Simulation summary

Within RPBE//rev-vdW-DF2, SiH4(a) + I(a) → SiH3(a) + HI(a) on TaSi2(10-12) (Si-terminated) (remark: not checked against measurements; the surface itself rearranges) is found to have a reaction energy (each species adsorbed separately) of 0.86 eV.

Within r2SCAN+rVV10//rev-vdW-DF2, Ta(CO)4* dissociation to Ta(CO)3* + CO* on Al3Ta(110)-Al (remark: this method puts whole depositions too far uphill) is found to have a reaction energy (each species adsorbed separately) of 0.28 eV.

The reaction O-H* + Hf(NMe2)4 → O-Hf(NMe2)3* + HNMe2 (Hf(NMe2)4 = tetrakis(dimethylamido)hafnium) at a full inhibitor layer of trimethoxy(propyl)silane (bound by Si(nPr)(OMe)3 + H* → SiC5H13O2* + CH4O; 1.8 per nm²) on H/O/TiN(111) with a full O layer on the next-layer N sites and an H:O ratio of 1:3, H sitting on O (1.62 nm² cell) was studied in rev-vdW-DF2//r2SCAN+rVV10 (remark: not checked against measurements; a surface atom is drawn up, over an unknown barrier; the separated products may be too high), where its reaction energy (from the separated reactants to the separated products) equals 0.16 eV.

Within rev-vdW-DF2, Mo(cyclo-CCHCHCHCH)(CH2CHCH2)(CO)2* → Mo(CH2CHCH2)(CO)2* + cyclo-CCHCHCHCH* on Mo(321) (remark: this method puts whole depositions too far uphill) is found to have a reaction energy (each species adsorbed separately) of -0.81 eV.

The ligand transfer F* + HCl → Cl* + HF, which hands Cl to a top Hf atom (originally bonded to 5 F and 3 O) on fluorinated (-111) surface of monoclinic HfO2 with 18.3 F atoms per nm² (1.31 nm² cell) was studied in RPBE//r2SCAN+rVV10 (remark: not checked against measurements; the ligand ends on another atom; the starting site has a lower form; the surface is metastable, as it has a lower form), where its reaction energy (from the separated reactants to the separated products) equals 0.64 eV.

Within rev-vdW-DF2, the reaction Co(CH3C(O)CHC(CH2)O)* → Co* + CH3C(O)CHC(CH2)O* on Co/Si-terminated CoSi(100) (remark: this method puts whole depositions too far uphill) is found to have a reaction energy (each species adsorbed separately) of 0.41 eV.

Within ωB97M-V//r2SCAN+rVV10, the reaction SiH2I2 → SiH2I* + I* (opening one of the surface's Si-Si bonds) on H-capped silicon (100)-(2×1) surface, one H on each atom of the dimers (1.18 nm² cell) (remark: not checked against measurements) is found to have a reaction energy (from the separated reactants to the adsorbed products) of -0.46 eV.

The reaction HfCp2Cl2 → Hf(C5H5)2Cl* + Cl* (HfCp2Cl2 = dichlorobis(cyclopentadienyl)hafnium) on clean Cu(111) surface (0.88 nm² cell) was studied in RPBE//r2SCAN+rVV10 (remark: not checked against measurements), where its reaction energy (from the separated reactants to the adsorbed products) equals 1.66 eV.

Within RPBE//rev-vdW-DF2, the reaction SiCl2* → SiCl* + Cl* on Rh(211) (remark: not checked against measurements) is found to have a reaction energy (each species adsorbed separately) of -1.29 eV.

Within RPBE//rev-vdW-DF2, the elementary step SiHN(C(CH3)(NCH3))(CH3)* → SiH* + Me-amd* on the (0001) surface of ruthenium (Me-amd: N,N'-dimethylacetamidinate) (remark: not checked against measurements) is found to have a reaction energy (each species adsorbed separately) of -0.34 eV.

The etch step (*Si)GeF3 + *Si-F → *Si + *Si + GeF4(g) (GeF4 leaving, with a neighbour's F; once the site has reacted with 2 F2) on Si0.5Ge0.5(100)-(2×1), with one F on each dimer atom (at a site where one Ge atom starts bonded to F at 1.70, F at 1.74, F at 1.75, Si at 2.38 Å, 1.22 nm² cell) was studied in rev-vdW-DF2//r2SCAN+rVV10 (remark: r2SCAN+rVV10 missed its lab check on desorption; one random arrangement of the alloy; other bonds change too), where its reaction energy (to the separated products) equals 2.16 eV and its desorption energy of the gaseous product equals 0.37 eV.

Within r2SCAN+rVV10//rev-vdW-DF2, the reaction MoO(OH)Br2* + H* → MoOBr2* + H2O* on Si-terminated hexagonal MoSi2(10-11) (remark: this method puts whole depositions too far uphill) is found to have a reaction energy (each species adsorbed separately) of 0.49 eV.

Within rev-vdW-DF2//r2SCAN+rVV10, the reaction HfCl4 → HfCl3* + Cl* on amorphous InGaZnO4 with 6.9 OH per nm² (1.16 nm² cell) (remark: not checked against measurements; one patch of a glass that a learned potential made; other bonds change too; the slab has a lower form) is found to have a reaction energy (from the separated reactants to the adsorbed products, with the surface annealed) of -2.74 eV.

Within HSE06-D3(BJ)//r2SCAN+rVV10, the reaction O-H* + Ru(acac)2(CO)2 → O-Ru(acac)(CO)2* + Hacac (Ru(acac)2(CO)2 = bis(acetylacetonato)dicarbonylruthenium) at a full inhibitor layer of acetic acid (bound by AcOH + OH* → C2H3O2* + H2O; 3.4 per nm²) on amorphous SiO2 surface with an OH density of 4.1 nm⁻² (1.45 nm² cell) (remark: not checked against measurements; one patch of a glass that a learned potential made; other bonds change too; the slab has a lower form) is found to have a reaction energy (from the separated reactants to the adsorbed products) of 0.77 eV and a reaction energy (from the separated reactants to the separated products) of 0.73 eV.

Within r2SCAN+rVV10//rev-vdW-DF2, the reaction CH3C(CH)O* → CH2C(CH)O* + H* on Si-terminated NiSi2(111) (remark: not checked against measurements) is found to have a reaction energy (each species adsorbed separately) of 0.43 eV.

The reaction Mg(C5H5)2(g) + NH2* → NH(MgC5H5)* + C5H6(g) (exchange with a surface group; the two bonds swap partners) at a surface Ga atom on otherwise clean Al0.25Ga0.75N(10-10) surface (a neighbouring N bears H, 1.29 nm² cell) was studied in r2SCAN+rVV10 (remark: not checked against measurements; one random arrangement of the alloy), where its reaction energy (from the separated reactants to the separated products) equals -1.73 eV, its reaction energy (from the separated reactants to the adsorbed products, before desorption) equals -2.35 eV and its desorption energy of the gaseous product equals 0.63 eV.